DFT results

formula & symmetry & case & method & remark & result \\
\hline
WMoGeSi3 & Cm & +3% biaxial strain in the (001) plane, other dimensions held & GGA-PBEsol & - & electronic density of states near the Fermi level (within about 0.2 eV) 0.154 states/eV per atom; strain energy E$_s$ 38.63 meV per atom; mean in-plane stress σ$_∥$ (positive = tensile) 13.99 GPa \\
orthorhombic TiVSi$_4$ & Amm2 & uniaxial [001] strain of +3%, laterally clamped & GGA-PBE & - & electronic density of states near the Fermi level (within about 0.2 eV) 0.548 states/eV per atom; strain energy E$_s$ 6.032 meV per atom; axial stress under uniaxial loading (tensile positive) 4.879 GPa \\
CuAu3 & Pm-3m & - & GGA-PBEsol & doubtful & electronic density of states near the Fermi level (within about 0.2 eV) 0.315 states/eV per atom; average v$_F$ 8.191 10⁵ m/s \\
orthorhombic Pb$_3$GeSn$_2$ & Imm2 & sheared by +4.5% between the [100] and [010] axes & revTPSS & - & electronic density of states near the Fermi level (within about 0.2 eV) 0.250 states/eV per atom \\
rhombohedral Cr$_2$CN & R$\bar{3}$m & collinear AFM, moments changing sign from one (0001) plane to the next & AM05 & - & electronic density of states near the Fermi level (within about 0.2 eV) 1.079 states/eV per atom; average v$_F$ 1.630 10⁵ m/s; highest spin moment of any atom 1.723 μ_B \\
tetragonal NiO & P4/nmm & - & LDA & - & electronic density of states near the Fermi level (within about 0.2 eV) 0.869 states/eV per atom \\
cubic La$_3$Tl & Pm$\bar{3}$m & +2.4% biaxial (001) strain at constant perpendicular cell length & LDA & - & electronic density of states near the Fermi level (within about 0.2 eV) 1.502 states/eV per atom; average v$_F$ 2.543 10⁵ m/s \\
orthorhombic TiSi & Cmmm & (001) in-plane biaxial strain of +3% & LDA & - & electronic density of states near the Fermi level (within about 0.2 eV) 0.613 states/eV per atom; mean in-plane stress σ$_∥$ (positive = tensile) 5.706 GPa \\
cubic Cu$_3$NF$_3$ & Pm$\bar{3}$m & - & GGA-PBEsol & - & electronic density of states near the Fermi level (within about 0.2 eV) 0.620 states/eV per atom \\
CoCu & P2/m & - & GGA-PBEsol & - & electronic density of states near the Fermi level (within about 0.2 eV) 0.964 states/eV per atom; spin polarization P close to the Fermi level -64.83 %; highest spin moment of any atom 1.623 μ_B \\
CsCl-type YCu & - & - & LDA (VWN) & - & electronic density of states near the Fermi level (within about 0.2 eV) 0.586 states/eV per atom; average v$_F$ 5.818 10⁵ m/s \\
cubic TiPdZn$_2$ & Fm$\bar{3}$m & uniaxial strain ∥ [110]: +0.8% & LAK & - & electronic density of states near the Fermi level (within about 0.2 eV) 0.460 states/eV per atom; average v$_F$ 3.217 10⁵ m/s \\
rhombohedral LiCu & R$\bar{3}$m & - & LDA (VWN) & - & electronic density of states near the Fermi level (within about 0.2 eV) 0.339 states/eV per atom; average v$_F$ 8.904 10⁵ m/s \\
tetragonal Co$_2$PtNi & P4/mmm & - & GGA-PBEsol & - & electronic density of states near the Fermi level (within about 0.2 eV) 1.043 states/eV per atom; average v$_F$ 3.372 10⁵ m/s; spin polarization P close to the Fermi level -63.75 %; G$_{Hill}$ 122.5 GPa; Hill-averaged Young's modulus 314.2 GPa; C$_{11}$ 348.1 GPa \\
cubic Zn & I$\bar{4}$3d & - & r²SCAN & - & electronic density of states near the Fermi level (within about 0.2 eV) 0.310 states/eV per atom \\
monoclinic Pb$_2$GeSi$_5$ & Cm & uniaxial strain ∥ [010]: -2% & r²SCAN+rVV10 & - & electronic density of states near the Fermi level (within about 0.2 eV) 0.072 states/eV per atom \\